Computed values

Q: What does DFT (r2SCAN) give for Ta2HfSiC4 (P3m1)?
A: The formation energy is -0.17 eV/atom.

Q: What does DFT-PBEsol give for Ta6Mo intermetallic (I4/mmm)?
A: The V/N is 17.3 Å³ per atom.

Q: What does hybrid DFT (HSE06) give for Sc3GaAl3N7 (R3m)?
A: The calculated minimum direct band gap is 3.159 eV.

Q: What does DFT (r2SCAN) give for Mg4SSe3 (Pmm2)?
A: The Voigt–Reuss–Hill shear modulus is 18.55 GPa, the Hill-averaged Young's modulus is 49.73 GPa, the isotropic Poisson ratio (VRH) is 0.340, the longitudinal wave velocity of the polycrystalline aggregate is 5.056 km/s and the speed of sound (shear waves, polycrystal) is 2.487 km/s.

Q: What does DFT (r2SCAN) give for CrPt2Cd intermetallic (P4/mmm) (-2.4% [110] uniaxial strain)?
A: The a-axis length is 2.825 angstrom, the c lattice constant is 7.809 angstrom, the crystal density is 14.79 g cm⁻³, the average nearest-neighbor distance is 2.696 angstrom, the d_min(Pt–first shell) is 2.654 angstrom and the longest Pt–neighbour distance in the first coordination sphere is 2.936 angstrom.

Q: What does DFT (r2SCAN) give for Ti9Al3C2N (P-3m1) (-3.6% biaxial strain in the (10-10) plane)?
A: The c lattice constant is 6.934 angstrom, the crystal density is 4.429 g cm⁻³, the average nearest-neighbor distance is 2.198 angstrom, the d_min(N–first shell) is 2.014 angstrom, the longest N–neighbour distance in the first coordination sphere is 2.086 angstrom and the (10-10) out-of-plane strain is 3.287 %.

Q: What does AM05 give for Cd2Pb3S3Se2 (R-3m) (using the Mg2Pb3S3Se2 cell parameters)?
A: The calculated minimum direct band gap is 0.850 eV.

Q: What does PBEsol+SOC give for the titanium telluride TiTe3 (P4/mmm)?
A: The D(E) averaged from about 0.2 eV below to about 0.2 eV above E_F is 1.072 states/eV per atom, the largest on-site spin moment is 1.498 μB and the max. abs. orbital moment on a single atom is 0.004 μB.

Q: What does DFT (r2SCAN) give for C2Cl4N3As (Cmcm) (using the C2Cl4N3P cell parameters)?
A: The electron band mass is 1.29 m0.

Task: estimate the DFT (LDA) result for the calcium cadmium zinc silicide CaCdZnSi2 (I-4m2).
Answer: formation energy -0.25 eV/atom

Q: What does PBEsol+D3(BJ) give for C4F6 (R-3m) ((0001) biaxial strain, ε = +1%)?
A: The calculated E_g is 5.52 eV.

Q: What does PBEsol+DMFT give for CrNi2 (Fmmm)?
A: The maximum long-time d-shell magnetic moment in the paramagnetic phase is 0.426 μB, the maximum equal-time d-shell moment is 2.090 μB and the quasiparticle mass enhancement is 1.553.